monoclinic Ba1 Mg2 O7 Si2 (C2/c) | r²SCAN | u_rms(Ba) along a at 298 K: 0.106 angstrom | √⟨u_b²⟩ of Ba at 298 K: 0.095 angstrom | rms displacement of Ba along c at 298 K: 0.084 angstrom | u_rms(Mg) along a at 298 K: 0.102 angstrom | √⟨u_b²⟩ of Mg at 298 K: 0.085 angstrom | rms displacement of Mg along c at 298 K: 0.081 angstrom
BiRhSbO6 (P-31c) | r²SCAN (remark: has imaginary modes) | phonon ω_min (imaginary modes negative): -33 1/cm
AgCd2GaSe2S2 (Cm) | r2SCAN+rVV10 and r2SCAN | elastic constant C46: -1.7 GPa
hexagonal Cu3 O19 Ta7 (P63/m), valence-band holes | r2SCAN + spin-orbit coupling (remark: The undoped crystal's own electrons and holes change the coefficient by 10 μV/K or more up to 10¹⁸ per cm³ at 900 K, and the second set's often at heavier doping and lower temperature too. Those values hang on the gap, and on giving electrons and holes the same relaxation time. r2SCAN usually makes a gap too narrow. In the DFT code and without spin-orbit coupling, HSE06 gives these bands a gap of 2.45 eV) | thermoelectric power (TEP) at 900 K with doping of 1e+18 per cubic centimetre: 645 μV K⁻¹ | thermoelectric power (TEP) at 900 K with doping of 1e+19 per cubic centimetre: 602 μV K⁻¹ | thermoelectric power (TEP) at 900 K with doping of 1e+20 per cubic centimetre: 405 μV K⁻¹ | thermoelectric power (TEP) at 900 K with doping of 1e+21 per cubic centimetre: 206 μV K⁻¹